Computed values

## Y₅Ru₂O₁₂ (space group C2/m)
DFT-HSE06 results
computed largest eigenvalue gap in the neighborhood of the Fermi level: 1.836 eV
computed ε(lowest unoccupied) − ε(highest occupied): 1.836 eV
maximum local spin moment: 1.558 μB

## Sr2N2Cl (space group C2/c), (010) surface, 6.1 Å film
DFT-HSE06 results
electronic density of states near the Fermi level (within about 0.2 eV): 0.278 states/eV per atom

## ScTi₄Rh₅ (space group P4/mmm), neutral point defect Ti_Rh (site 2 of 3), 40-atom cell, from the pure elements
optB88-vdW results
remark: doubtful: it includes the strain energy of another functional's geometry
defect formation energy: 1.82 eV

## TiTa₂Mo (space group Immm), point defect Zr_Ta, 1 in 18
DFT-HSE06 results
electronic density of states near the Fermi level (within about 0.4 eV): 0.901 states/eV per atom